First-principles data

## Mn7Ga (space group I4/mmm)
AM05+SOC results
magnetic moment per atom: 0.30 μ_B/atom

## MoZn6 (space group Fm-3m)
vdW-DF-cx results
volume per atom: 15.4 Å³/atom

## ThCu2Sb2 (space group P-3m1), +2.25% biaxial strain in the (0001) plane
r2SCAN results
strain component in the direction normal to (0001): -1.548 %

## Zn3SnHg2S6 (space group P1)
r2SCAN results
Hill-averaged shear modulus GH: 9.38 GPa
Young's modulus (Voigt–Reuss–Hill average): 26.71 GPa
polycrystalline Poisson's ratio ν (Hill average): 0.424
vL (polycrystal): 3.645 km s⁻¹
speed of sound (shear waves, polycrystal): 1.323 km s⁻¹

## lithium niobate-type magnesium titanium trioxide
HSE06+BSE results
binding energy Eb of the lowest-energy direct exciton: 0.889 eV
first bright exciton energy EX: 4.546 eV
n at 589 nm including e–h interaction: 2.273
expt.: MgTiO3 (geikielite (hexagonal), R-3): refractive index = 2.19 (mean index)

## ScBi2S4 (space group R-3m)
HSE06 results
calculated energy band gap: 0.00 eV

## Mg3BeN2O (space group P4/mmm)
HISS results
second-order elastic constant C33: 357.8 GPa
second-order elastic constant C44: 46.73 GPa
polycrystalline Poisson's ratio ν (Hill average): 0.268
vL (polycrystal): 9.155 km s⁻¹
speed of sound (shear waves, polycrystal): 5.153 km s⁻¹
elastic Debye temperature θD: 789.8 K

## GdNi2P2 (space group I4/mmm), uniaxially strained by -1.6% along [100]
r2SCAN results
density of electronic states g(E) within roughly 0.2 eV on either side of the Fermi level: 0.298 states/eV per atom
near-EF spin polarization: 1.33 %
highest spin magnetic moment among all atomic sites: 6.780 μ_B

## Ga7N3P3As (space group Imm2)
PET-OMAD-S (machine-learned potential) results
bulk elastic modulus: 107 GPa

## BaSrZrTiO6 (space group F-43m), +4.5% strain along the [001] axis, no transverse cell relaxation
PET-OMAD-S (machine-learned potential) results
strain energy: 22.23 meV per atom
uniaxial normal stress (compression negative): 11.11 GPa

## MgCd2ZnTe4 (space group R3m), R3m ordering, 30% unlike pairs
r2SCAN results
orientationally averaged effective hole mass (harmonic average): 0.335 m_0
energy per atom referenced to the R3m-ordered phase with 40% unlike pairs: 0.913 meV per atom

## BaSrTiRuO6 (space group F-43m), uniaxially strained by +4.5% along [111]
r2SCAN results
calculated energy band gap: 0.00 eV